Simulation summary

When a Ga atom (neighbours O at 1.82, 1.82 and 1.90 Å; H at 1.98 Å; nearest metal Ga at 2.73 Å; 1.61 Å from the defect) at an O vacancy holding one H (charge 0; as H on metal; the missing O was bonded to 3 Ga and 1 Zn; nearest metals Ga at 1.6 Å, Ga at 1.9 Å, Ga at 2.3 Å, Zn at 2.7 Å and Ga at 3.4 Å) in amorphous Ga-Zn oxide (Ga:Zn = 5:1) is calculated with HSE06 on r2SCAN geometries (remark: not checked against measurements; a learned potential made the glass; this method's Ga and In couplings were 30 to 70% too small in two measured radicals; the isotropic part lacks core polarization; this form is never the stable one in HSE06), the ⁶⁹Ga Fermi-contact hyperfine constant is 506 MHz, the principal value of A(⁶⁹Ga) with the smallest magnitude is 467 MHz, the intermediate-magnitude principal component of the gallium-69 hyperfine interaction is 474 MHz and the ⁶⁹Ga hyperfine coupling Azz (largest-magnitude principal value) is 579 MHz.

When a Ga atom (neighbours O at 1.82, 1.84, 1.86 and 1.86 Å; nearest metal In at 2.95 Å; 3.3 Å from the defect) at an O vacancy holding one H (charge 0; as H on metal; the missing O was bonded to 2 In and 1 Ga; nearest metals Ga at 1.6 Å, In at 2.3 Å, In at 3.2 Å, Ga at 3.3 Å and In at 3.6 Å) in low-density amorphous InGaZnO4 (4.75 g/cm³) is calculated with r²SCAN (remark: not checked against measurements; a learned potential made the glass; this method's Ga and In couplings were 30 to 70% too small in two measured radicals; the isotropic part lacks core polarization; this form is never the stable one in HSE06), the ⁶⁹Ga Fermi-contact hyperfine constant is 82.5 MHz, the principal value of A(⁶⁹Ga) with the smallest magnitude is 77.3 MHz, the intermediate-magnitude principal component of the gallium-69 hyperfine interaction is 77.8 MHz and the ⁶⁹Ga hyperfine coupling Azz (largest-magnitude principal value) is 92.4 MHz.

When a Ga atom (neighbours O at 1.82, 1.84 and 1.93 Å; H at 1.60 Å; nearest metal Ga at 2.71 Å; 1.6 Å from the defect) at an O vacancy holding one H (charge 0; as H on metal; the missing O was bonded to 3 Ga; nearest metals Ga at 1.6 Å, Ga at 2.1 Å, Ga at 2.1 Å, Zn at 3.4 Å and Ga at 3.5 Å) in amorphous Ga-Zn mixed oxide with a molar Ga-to-Zn ratio of 2:1 is calculated with HSE06 on r2SCAN geometries (remark: not checked against measurements; a learned potential made the glass; this method's Ga and In couplings were 30 to 70% too small in two measured radicals; the isotropic part lacks core polarization; this form is never the stable one in HSE06), the ⁶⁹Ga Fermi-contact hyperfine constant is 740 MHz, the principal value of A(⁶⁹Ga) with the smallest magnitude is 712 MHz, the intermediate-magnitude principal component of the gallium-69 hyperfine interaction is 714 MHz and the ⁶⁹Ga hyperfine coupling Azz (largest-magnitude principal value) is 795 MHz.

When a Ga atom (neighbours O at 1.81, 1.83 and 1.88 Å; nearest metal Zn at 2.88 Å; 1.75 Å from the defect) with the most spin in its sphere at an O vacancy holding one H (charge 0; as H on metal; the missing O was bonded to 1 In, 1 Ga and 1 Zn; nearest metals Ga at 1.7 Å, In at 1.8 Å, Zn at 2.1 Å, Ga at 3.5 Å and Zn at 3.6 Å) in amorphous In-Ga-Zn oxide (In:Ga:Zn = 1:4:1) is calculated with r²SCAN (remark: not checked against measurements; a learned potential made the glass; it may ionize in a larger cell; this method's Ga and In couplings were 30 to 70% too small in two measured radicals; the isotropic part lacks core polarization; this form is never the stable one in HSE06), the ⁶⁹Ga Fermi-contact hyperfine constant is 1175 MHz, the principal value of A(⁶⁹Ga) with the smallest magnitude is 1124 MHz, the intermediate-magnitude principal component of the gallium-69 hyperfine interaction is 1126 MHz and the ⁶⁹Ga hyperfine coupling Azz (largest-magnitude principal value) is 1276 MHz.

We ran LAK on r2SCAN geometries on a Ga atom (neighbours O at 1.83, 1.85 and 1.93 Å; nearest metal Ga at 3.07 Å; 1.91 Å from the defect) with the most spin in its sphere at an O vacancy (charge +1; the missing O was bonded to 3 Ga; nearest metals Ga at 1.9 Å, Ga at 2.3 Å, Ga at 2.5 Å, Ga at 2.7 Å and Ga at 2.9 Å) in a-Ga2O3 (remark: not checked against measurements; a learned potential made the glass; the structure isn't a minimum in HSE06; the isotropic part lacks core polarization; this form is never the stable one in HSE06) and found that its ⁶⁹Ga Fermi-contact hyperfine constant is 2993 MHz, its principal value of A(⁶⁹Ga) with the smallest magnitude is 2920 MHz, its intermediate-magnitude principal component of the gallium-69 hyperfine interaction is 2921 MHz and its ⁶⁹Ga hyperfine coupling Azz (largest-magnitude principal value) is 3140 MHz.

When a Ga atom (neighbours O at 1.82, 1.83 and 1.84 Å; nearest metal Zn at 2.79 Å; 1.87 Å from the defect) with the most spin in its sphere at an O vacancy (charge +1; the missing O was bonded to 1 In, 2 Ga and 1 Zn; nearest metals Ga at 1.9 Å, Zn at 2.0 Å, In at 2.3 Å, Ga at 2.5 Å and Ga at 3.1 Å) in amorphous In-Ga-Zn oxide (In:Ga:Zn = 1:2:1) is calculated with LAK on r2SCAN geometries (remark: not checked against measurements; a learned potential made the glass; the isotropic part lacks core polarization; this form is never the stable one in HSE06), the ⁶⁹Ga Fermi-contact hyperfine constant is 739 MHz, the principal value of A(⁶⁹Ga) with the smallest magnitude is 689 MHz, the intermediate-magnitude principal component of the gallium-69 hyperfine interaction is 690 MHz and the ⁶⁹Ga hyperfine coupling Azz (largest-magnitude principal value) is 839 MHz.

We ran HSE06 on r2SCAN geometries on a Ga atom (neighbours O at 1.83, 1.83, 1.86 and 1.87 Å; nearest metal Zn at 3.12 Å; 4.72 Å from the defect) at an O vacancy (charge +1; the missing O was bonded to 2 Ga and 2 Zn; nearest metals Ga at 1.9 Å, Zn at 1.9 Å, Zn at 2.5 Å, Zn at 3.0 Å and Ga at 3.1 Å) in amorphous Ga-Zn mixed oxide with a molar Ga-to-Zn ratio of 1:1 (remark: not checked against measurements; a learned potential made the glass; this method's Ga and In couplings were 30 to 70% too small in two measured radicals; the isotropic part lacks core polarization; this form is never the stable one in HSE06) and found that its ⁶⁹Ga Fermi-contact hyperfine constant is 129 MHz, its principal value of A(⁶⁹Ga) with the smallest magnitude is 124 MHz, its intermediate-magnitude principal component of the gallium-69 hyperfine interaction is 124 MHz and its ⁶⁹Ga hyperfine coupling Azz (largest-magnitude principal value) is 139 MHz.

We ran HSE06 on r2SCAN geometries on a Ga atom (neighbours O at 1.88, 1.89, 1.89, 1.93 and 2.06 Å; nearest metal Ga at 2.97 Å; 4.84 Å from the defect) at an O vacancy (charge +1; the missing O was bonded to 3 Ga; nearest metals Ga at 1.8 Å, Ga at 2.2 Å, Ga at 2.4 Å, Ga at 3.4 Å and Ga at 3.5 Å) in amorphous In-Ga mixed oxide with a molar In-to-Ga ratio of 1:5 (remark: not checked against measurements; a learned potential made the glass; this method's Ga and In couplings were 30 to 70% too small in two measured radicals; the isotropic part lacks core polarization; this form is never the stable one in HSE06) and found that its ⁶⁹Ga Fermi-contact hyperfine constant is 16.3 MHz, its principal value of A(⁶⁹Ga) with the smallest magnitude is 14.6 MHz, its intermediate-magnitude principal component of the gallium-69 hyperfine interaction is 15.1 MHz and its ⁶⁹Ga hyperfine coupling Azz (largest-magnitude principal value) is 19.2 MHz.

When a Ga atom (neighbours O at 1.80, 1.83, 1.84 and 1.90 Å; nearest metal Zn at 2.77 Å; 3.07 Å from the defect) at an O vacancy (charge +1; the missing O was bonded to 1 Ga and 3 Zn; nearest metals Zn at 2.1 Å, Zn at 2.2 Å, Zn at 2.5 Å, Ga at 2.5 Å and Ga at 3.1 Å) in a-In–Ga–Zn–O with cation ratio In:Ga:Zn = 1:3:6 is calculated with r²SCAN (remark: not checked against measurements; a learned potential made the glass; this method's Ga and In couplings were 30 to 70% too small in two measured radicals; the isotropic part lacks core polarization; this form is never the stable one in HSE06), the ⁶⁹Ga Fermi-contact hyperfine constant is 35.8 MHz, the principal value of A(⁶⁹Ga) with the smallest magnitude is 30.2 MHz, the intermediate-magnitude principal component of the gallium-69 hyperfine interaction is 31.5 MHz and the ⁶⁹Ga hyperfine coupling Azz (largest-magnitude principal value) is 45.7 MHz.

We ran LAK on r2SCAN geometries on a Ga atom (neighbours O at 1.88, 1.88 and 1.88 Å; nearest metal Ga at 3.01 Å; 2.19 Å from the defect) with the most spin in its sphere at an O vacancy (charge +1; the missing O was bonded to 2 Ga and 1 Zn; nearest metals Ga at 1.8 Å, Zn at 2.1 Å, Ga at 2.2 Å, Zn at 2.8 Å and Ga at 3.2 Å) in a-In–Ga–Zn–O with cation ratio In:Ga:Zn = 2:3:1 (remark: not checked against measurements; a learned potential made the glass; it may ionize in a larger cell; the isotropic part lacks core polarization; this form is never the stable one in HSE06) and found that its ⁶⁹Ga Fermi-contact hyperfine constant is 2835 MHz, its principal value of A(⁶⁹Ga) with the smallest magnitude is 2769 MHz, its intermediate-magnitude principal component of the gallium-69 hyperfine interaction is 2770 MHz and its ⁶⁹Ga hyperfine coupling Azz (largest-magnitude principal value) is 2966 MHz.

We ran r²SCAN on a Ga atom (neighbours O at 1.81, 1.85 and 1.87 Å; H at 1.84 Å; nearest metal Zn at 2.83 Å; 1.79 Å from the defect) at an O vacancy holding one H (charge 0; as H on metal; the missing O was bonded to 2 Ga and 1 Zn; nearest metals Ga at 1.8 Å, Ga at 1.9 Å, Zn at 2.6 Å, Ga at 3.5 Å and Zn at 3.6 Å) in amorphous In-Ga-Zn oxide (In:Ga:Zn = 1:3:2) (remark: not checked against measurements; a learned potential made the glass; this method's Ga and In couplings were 30 to 70% too small in two measured radicals; the isotropic part lacks core polarization; this form is never the stable one in HSE06) and found that its ⁶⁹Ga Fermi-contact hyperfine constant is 840 MHz, its principal value of A(⁶⁹Ga) with the smallest magnitude is 804 MHz, its intermediate-magnitude principal component of the gallium-69 hyperfine interaction is 806 MHz and its ⁶⁹Ga hyperfine coupling Azz (largest-magnitude principal value) is 910 MHz.

We ran HSE06 on r2SCAN geometries on a Ga atom (neighbours O at 1.81, 1.85 and 1.89 Å; nearest metal Ga at 2.86 Å; 1.91 Å from the defect) with the most spin in its sphere at an O vacancy (charge +1; the missing O was bonded to 2 In and 1 Ga; nearest metals Ga at 1.9 Å, In at 2.1 Å, In at 2.7 Å, Ga at 3.5 Å and Ga at 3.5 Å) in amorphous In-Ga mixed oxide with a molar In-to-Ga ratio of 1:2 (remark: not checked against measurements; a learned potential made the glass; this method's Ga and In couplings were 30 to 70% too small in two measured radicals; the isotropic part lacks core polarization; this form is never the stable one in HSE06) and found that its ⁶⁹Ga Fermi-contact hyperfine constant is 1228 MHz, its principal value of A(⁶⁹Ga) with the smallest magnitude is 1166 MHz, its intermediate-magnitude principal component of the gallium-69 hyperfine interaction is 1168 MHz and its ⁶⁹Ga hyperfine coupling Azz (largest-magnitude principal value) is 1350 MHz.